DFT results

| crystal | space group | case | theory | remark | result |
|---|---|---|---|---|---|
| alpha-Al2O3 | R-3c | Ge substitutional on Al adjacent to a Ga substitutional on Al, charge +1, atom: O with 2 Al at 1.87 to 1.89 Å, 1 Ge at 1.95 Å and 1 Ga at 2.10 Å, 2.0 Å from the defect | r2SCAN ΔSCF | such values missed their lab check | change in oxygen 1s binding energy from its perfect-crystal value 0.59 eV; initial-state O 1s binding-energy shift with respect to the pristine crystal 1.01 eV; final-state relaxation contribution to the O 1s BE shift from the perfect-lattice value -0.42 eV |
| amorphous In-Ga oxide (In:Ga = 1:5) | - | O atom (neighbours Ga at 1.85 Å (which has 4 O), Ga at 1.87 Å (3 O), Ga at 1.92 Å (4 O); 2.62 Å from the defect) at an O vacancy holding two H (charge 0; as two H on metals; the missing O was bonded to 3 Ga; nearest metals Ga at 1.9 Å, Ga at 2.0 Å, Ga at 2.1 Å, Ga at 3.7 Å and Ga at 3.9 Å) | HSE06 ΔSCF on r2SCAN geometries | not checked against measurements; a learned potential made the glass | O 1s core-level shift (CLS) from the mean O binding energy in the pristine film 0.57 eV |
| non-crystalline In–Ga–Zn oxide with [In]:[Ga]:[Zn] = 2:3:1 | - | O atom (neighbours Ga at 1.81 Å (which has 4 O), Ga at 1.86 Å (4 O), In at 2.12 Å (6 O); 2.06 Å from the defect) at an O vacancy (charge +2; the missing O was bonded to 1 In and 2 Ga; nearest metals Ga at 2.3 Å, Ga at 2.4 Å, In at 2.6 Å, Zn at 2.8 Å and Ga at 3.1 Å) | LAK ΔSCF on r2SCAN geometries | not checked against measurements; a learned potential made the glass; includes a lasting rearrangement of the glass; without the cell's charged background, about 0.2 eV higher per unit of positive charge | O 1s core-level shift (CLS) from the mean O binding energy in the pristine film 0.61 eV |
| monoclinic HfO2(010) between Pt(111) electrodes | - | O atom (bonded to 1 Si at 1.75 Å and 3 Hf at 2.17 to 2.35 Å; bonded to the added Si; 4.1 Å into the monoclinic HfO2(010) from the electrode's outer plane) at Si on Hf's site (3.2 Å into the monoclinic HfO2(010) from the electrode's outer plane) in a stack | LAK ΔSCF on r2SCAN geometries | atoms' shifts narrowly missed their lab check; one small model of the interface; atoms move off their sites; the shift's zero is unsure by a few tenths of an eV | binding-energy shift of the O 1s photoelectron line from its mean position in defect-free m-HfO2(010) at 3–5.5 Å from the metal 1.17 eV |
| non-crystalline In-Zn oxide of metal composition In:Zn = 1:1 | - | O atom (of those within 4 Å) whose 1s level changes most at an O vacancy (charge +2) | r2SCAN ΔSCF | not checked against measurements; a learned potential made the glass; without the cell's charged background, about 0.2 eV higher per unit of positive charge; some sites aren't minima in HSE06; some sites include a lasting rearrangement of the glass | mean O 1s binding energy of 32 sites minus that of all O atoms in the defect-free film 0.36 eV; E_b(O 1s, lowest of 32 sites) − E_b(O 1s, defect-free film mean) -0.66 eV; highest O 1s core-level shift among 32 sites, relative to the mean O 1s binding energy of the defect-free film 1.23 eV; O 1s core-level binding energy shift relative to the O average in the defect-free film, averaged over the 9 sites bonded to 2 In and 2 Zn 0.31 eV; site-averaged O 1s CLS in 3-fold indium coordination (4 sites, site BE minus mean O BE in the defect-free film) 0.18 eV; O 1s core-level binding energy shift relative to the O average in the defect-free film, averaged over the 8 sites bonded to 3 In and 1 Zn 0.48 eV |
| a-HfO2 on a-In2O3 | - | O atom (bonded to 1 Hf at 2.09 Å and 3 In at 2.22 to 2.39 Å; 2.3 Å from the defect's centre; 2.1 Å into the amorphous In2O3 from the interface) at an O vacancy (charge +2; 2.6 Å into the amorphous In2O3 from the interface) in a stack | HSE06 ΔSCF | atoms' shifts narrowly missed their lab check; one small model of the interface; includes a wider rearrangement of the stack | O 1s binding energy shift with respect to the same atom without the defect 0.34 eV |
| α-cristobalite SiO2(101) surface with 4.9 single silanol groups per nm² | - | O atom (in a molecule with no bond to the surface; bonded to C and Si; one of 2 alike) of intact adsorbed (3-aminopropyl)triethoxysilane, adsorbed at a surface density of 0.61 × 10¹⁴ per cm² | r2SCAN ΔSCF on r2SCAN+rVV10 geometries | not checked against measurements | core-level O 1s binding-energy shift (relative to O bonded to C and Si in gaseous APTES) 0.16 eV |
| clean (0001) surface of hexagonal La2O3 | - | O atom (bonded to C, and to 2 La of the surface) of intact adsorbed acetic acid, adsorbed at a surface density of 0.83 × 10¹⁴ per cm² | HSE06 ΔSCF on r2SCAN+rVV10 geometries | its lab check passed, but had no case like this; the substrate's O line converged slowly; at best metastable, as a reacted form is lower; a little less sure, as it converged slowly | O 1s binding energy shift relative to the substrate peak 1.77 eV |
| low-density non-crystalline InGaZnO4 (mass density 5.53 g/cm³) | - | O atom (of those within 4 Å) whose 1s level changes most at an O vacancy (charge +2) | r2SCAN ΔSCF | not checked against measurements; a learned potential made the glass; without the cell's charged background, about 0.2 eV higher per unit of positive charge; some sites include a lasting rearrangement of the glass | mean O 1s binding energy of 33 sites minus that of all O atoms in the defect-free film 0.44 eV; E_b(O 1s, lowest of 33 sites) − E_b(O 1s, defect-free film mean) -0.92 eV; highest O 1s core-level shift among 33 sites, relative to the mean O 1s binding energy of the defect-free film 1.53 eV; O 1s core-level binding energy shift relative to the O average in the defect-free film, averaged over the 3 sites bonded to 1 Ga and 3 Zn 0.77 eV |
| amorphous In-Ga oxide (In:Ga = 2:1) | - | O atom (neighbours In at 2.13 Å (which has 6 O), In at 2.13 Å (6 O), In at 2.14 Å (5 O), In at 2.45 Å (6 O)), defect-free, quenched sample 7 | r2SCAN ΔSCF | not checked against measurements; a learned potential made the glass | O 1s core-level shift (CLS) from the mean O binding energy in the pristine film -0.07 eV |
| bare monoclinic ZrO2(-111) | - | O atom (bonded to C, and to Zr of the surface) of intact adsorbed acetone, coverage 0.75 per nm² | PBEsol ΔSCF on r2SCAN+rVV10 geometries | not checked against measurements; a bond of the surface opens | core-level O 1s binding-energy shift (relative to O bonded to C in gaseous acetone) -2.07 eV |
| aminated monoclinic HfO2(001), with 3.8 bridging NH2 and 3.8 bridging OH per nm² | - | O atom (bonded to C, and to Hf of the surface; accepting an H bond from N) of intact adsorbed CO2, coverage 0.95 per nm² | r2SCAN ΔSCF on r2SCAN+rVV10 geometries | not checked against measurements; the surface is metastable, as it has a lower form; at best metastable, as a reacted form is lower | O 1s core-electron binding energy shift (ΔCEBE) relative to O bound to C in an isolated CO2 molecule -5.57 eV; initial-state contribution to the O 1s core-level shift relative to O bonded to C in gas-phase CO2 -2.96 eV; electronic relaxation part of the oxygen 1s XPS shift, referenced to O attached to C in CO2 vapour -2.61 eV |
| amorphous In-Ga-Zn oxide (In:Ga:Zn = 5:1:6) | - | O atom (of a hydroxyl; neighbours Zn at 1.99 Å (which has 5 O), Zn at 2.05 Å (4 O); H at 0.969 Å; 0.97 Å from the defect) at interstitial H (charge -1; as a hydroxyl; nearest metals Zn at 2.3 Å, Zn at 2.4 Å, Zn at 2.5 Å, In at 2.5 Å and Zn at 2.8 Å) | r2SCAN ΔSCF | a learned potential made the glass; it may ionize in a larger cell; metals trap two of the electrons, and in HSE06 such forms are almost never as stable as charge +1; without the cell's charged background, about 0.2 eV higher per unit of positive charge | O 1s core-level shift (CLS) from the mean O binding energy in the pristine film 0.47 eV |
| a-Al2O3 on a-InGaZnO4 | - | O atom (bonded to 3 Al at 1.73 to 1.90 Å; 4.3 Å from the defect's centre; 2.1 Å into the amorphous Al2O3 from the interface) at an O vacancy with 2 N in place of 2 O beside it (charge 0; 0.6 Å into the amorphous InGaZnO4 from the interface) in a stack | HSE06 ΔSCF | atoms' shifts narrowly missed their lab check; one small model of the interface; includes a wider rearrangement of the stack | O 1s chemical shift from the average binding energy in the bulk-like region of the amorphous Al2O3 in the absence of the defect -0.67 eV |
| a-SiO2 on a-InGaZnO4 | - | O atom (bonded to 1 Zn at 1.96 Å and 2 In at 2.09 to 2.11 Å; 1.5 Å from the defect's centre; 2.3 Å into the amorphous InGaZnO4 from the interface) at a Ga vacancy with added H (charge -2; 3.0 Å into the amorphous InGaZnO4 from the interface) in a stack | PBEsol ΔSCF on HSE06 geometries | atoms' shifts narrowly missed their lab check; one small model of the interface; includes a wider rearrangement of the stack | O 1s binding energy shift with respect to the same atom without the defect -0.28 eV; O 1s binding-energy shift excluding final-state screening, vs. the same atom with no defect -0.41 eV; O 1s chemical shift due to final-state effects, relative to the same atom in the defect-free system 0.13 eV |
| clean Mo(110) | - | O atom (bonded to C and Ti, and to Mo of the surface; one of 2 alike) of intact adsorbed Ti(OiPr)4, adsorbed at a surface density of 0.65 × 10¹⁴ per cm² | PBEsol ΔSCF on r2SCAN+rVV10 geometries | not checked against measurements | core-level O 1s binding-energy shift (relative to O bonded to C and Ti in gaseous Ti(OiPr)4, after adding the adsorbate-free surface's work function) 0.12 eV |
| non-crystalline Ga-Zn oxide of metal composition Ga:Zn = 2:1 | - | O atom (neighbours Ga at 1.81 Å (which has 4 O), Ga at 1.87 Å (4 O), Ga at 1.92 Å (5 O)), undefected host, quenched structure no. 7 | r2SCAN ΔSCF | not checked against measurements; a learned potential made the glass | O 1s core-level shift (CLS) from the mean O binding energy in the pristine film -0.05 eV |
| Mo(110)/amorphous Al2O3/Mo(110) with an excess of 6.2 O atoms nm⁻² | - | O atom (bonded to 2 Al at 1.72 to 1.86 Å and 1 La at 2.29 Å; bonded to the added La; 3.5 Å into the amorphous Al2O3 from the electrode's outer plane) at La on Al's site (2.4 Å into the amorphous Al2O3 from the electrode's outer plane) in a stack | r2SCAN ΔSCF | atoms' shifts narrowly missed their lab check; one small model of the interface; the stack has a lower, rebuilt form | O 1s binding energy shift with respect to the same atom without the defect -0.63 eV |
| a-Al2O3/1L-WSe2 heterostructure | - | O atom (bonded to 2 Al at 1.68 to 1.72 Å with an angle of 116°; 0.0 Å from the defect's centre; 1.5 Å into the amorphous Al2O3 from the interface) at an O dangling bond (backed by two Al) (charge -1; 1.5 Å into the amorphous Al2O3 from the interface) in a stack | HSE06 ΔSCF on HSE06+D3(BJ) geometries | atoms' shifts narrowly missed their lab check; one small model of the interface | O 1s binding energy shift with respect to the same atom without the defect -4.01 eV |
| a-Al2O3 on a-In3GaZn2O8 | - | O atom (bonded to 1 Al at 1.87 Å, 1 Zn at 1.93 Å and 1 In at 2.11 Å; 2.1 Å from the defect's centre; 0.6 Å into the amorphous In3GaZn2O8 from the interface) at an In vacancy with added H (charge +1; spin moment 1 μB; 1.6 Å into the amorphous In3GaZn2O8 from the interface) in a stack | HSE06 ΔSCF | atoms' shifts narrowly missed their lab check; one small model of the interface; the mean of any spin-split line; the passivant doesn't stay bonded at the defect | O 1s binding energy shift with respect to the same atom without the defect -0.29 eV |